Calculated properties

Q: What does LDA give for intermetallic Ta$_2$W$_3$Mo$_2$ (R$\bar{3}$m, No. 166)?
A: The density of states within about 0.2 eV of the Fermi level is 0.408 states/eV per atom.

Q: What does r²SCAN give for In substituting for Ni in NiTl2OsO6 (Fm-3m) (1 in 4) (remark: not the ground state)?
A: The lattice constant a is 7.991 Å, the mean distance from the doped site to its 6 nearest neighbours is 2.128 Å and the change in volume per atom is 2.527 %.

As measured, BaMgSi (anti-PbFCl type, P4/nmm) has a density of 3.76 g/cm³ (from cell volume, X-ray).
Q: What does r²SCAN give for BaMgSi (barium magnesium silicide) (Pnma, No. 62)?
A: The density is 3.781 g/cm³, the mean distance to the nearest neighbour is 3.015 Å, the lattice constant a is 8.222 Å, the lattice constant b is 4.790 Å, the lattice constant c is 8.461 Å and the mean distance from Mg to its 4 nearest neighbours is 2.897 Å.

Task: estimate the r²SCAN+D3(BJ) result for Sb replacing S (next to 3 Sn) in VSn$_3$S$_4$Se$_4$ (P2/m, No. 10) (1 in 8).
Answer: lattice constant a 6.377 Å, lattice constant b 3.780 Å, lattice constant c 12.11 Å, mean distance from the doped site to its 3 nearest neighbours 2.806 Å and change in volume per atom 3.213 %

Q: What does r²SCAN+D3(BJ)-ATM+SOC give for LaAgCuGe$_2$ (lanthanum silver copper germanide) (I$\bar{4}$m2, No. 119)?
A: The density of states within about 0.2 eV of the Fermi level is 0.258 states/eV per atom.

Task: estimate the r²SCAN result for Pd$_2$PtB$_2$ (palladium platinum boride) (C2, No. 5).
Answer: energy of formation -0.21 eV per atom

Q: What does r²SCAN give for YCr$_2$O$_6$ (yttrium chromium oxide) (P$\bar{3}$1m, No. 162)?
A: The energy of formation is -2.53 eV per atom.

Q: What does OFR2 give for a neutral Pd vacancy (next to 4 Mg, 6 Pd and 4 Sc) in intermetallic MgSc$_2$Pd$_3$ (P4/mmm, No. 123) (24-atom cell, from the pure elements)?
A: The defect formation energy is 1.91 eV.

Task: estimate the r²SCAN result for a neutral Bi vacancy in RhBi4 (C2/m) (30-atom cell).
Answer: density of states within about 0.4 eV of the Fermi level 0.508 states/eV per atom

Task: estimate the HSE06 result for intermetallic Ca$_2$PdIn$_8$ (P4/mmm, No. 123).
Answer: energy of formation -0.42 eV per atom

Task: estimate the r²SCAN result for a neutral Pt vacancy (site 2 of 2) in TiSnPt$_2$S$_8$ (titanium tin platinum sulfide) (P3m1, No. 156) (36-atom cell, from the pure elements) (remark: doubtful: it includes the strain energy of another functional's geometry).
Answer: defect formation energy 5.10 eV

Q: What does vdW-DF-cx give for a (100)-oriented surface of K$_2$PdTe$_2$ (potassium palladium telluride) (Immm, No. 71) (12.0 Å film)?
A: The work function is 3.24 eV.

Task: estimate the GGA-PBEsol result for intermetallic AuAg$_{14}$Bi (Amm2, No. 38).
Answer: density of states within about 0.4 eV of the Fermi level 0.303 states/eV per atom

Q: What does r²SCAN give for intermetallic Sc$_6$Ni$_3$PtCu$_6$ (P$\bar{6}$, No. 174)?
A: The density is 6.637 g/cm³, the mean distance to the nearest neighbour is 2.578 Å, the lattice constant a is 6.524 Å, the lattice constant c is 6.937 Å, the mean distance from Ni to its 9 nearest neighbours is 2.614 Å and the mean distance from Pt to its 9 nearest neighbours is 2.680 Å.

Task: estimate the DD-RSH-CAM result for a neutral Be vacancy in Cs4BeP2 (R-3m) (28-atom cell) (remark: doubtful).
Answer: calculated widest gap near the Fermi level 1.363 eV

Q: What does PET-OMat-S (machine-learned potential) give for the (100) surface of Ca3HfZr2N6 (C2/m) (7.0 Å film)?
A: The surface energy is 0.93 J/m².